amorphous HfSiO4 network, reaction Si-O + CH3OH → Si-OCH3 + H-O of one molecule with one Si-O bond, one site chosen for a low-lying TS, bond length 1.62 Å, attacked Si neighbors: 4 O, leaving O neighbors: 1 Si + 2 Hf, angles to the bond: 93°, 171° by r2SCAN+rVV10 (remark: a learned potential made the glass; the highest of 2 saddles; the attacked bond doesn't fully break; a higher saddle may lie on the way) -> calculated HOMO–LUMO gap of the transition-state cell at Γ 4.17 eV
amorphous In-Zn-O with In:Zn = 2:1, In atom (bonded to 5 O; 3.94 Å from the defect) at interstitial H (charge +1; as a hydroxyl; nearest metals In at 2.6 Å, In at 2.6 Å, In at 2.9 Å, In at 3.4 Å and In at 3.5 Å) by LAK on r2SCAN geometries (remark: such values missed their lab check, which had only other elements; a learned potential made the glass) -> indium-115 quadrupolar coupling C_Q -153 MHz
amorphous Ga-Zn-O with Ga:Zn = 1:2, O atom (bonded to 3 Ga; 2.32 Å from the defect) at an O vacancy holding two H (charge 0; as two H on metals; the missing O was bonded to 2 Ga and 1 Zn; nearest metals Zn at 1.7 Å, Ga at 2.3 Å, Ga at 2.3 Å, Zn at 3.4 Å and Ga at 3.4 Å) by LAK on r2SCAN geometries (remark: such values missed their lab check; a learned potential made the glass) -> NQCC C_Q for ¹⁷O 4.95 MHz
N adsorbed on clean Ag(111), coverage 6.9 nm⁻², reaction NH3(g) → N(surface) + 3/2 H2(g), 0.86 nm² slab cell by r2SCAN+rVV10 (remark: this method missed its lab check; a rebuilt layer, which a real surface needn't reach) -> mean reaction energy between zero coverage and this coverage 3.43 eV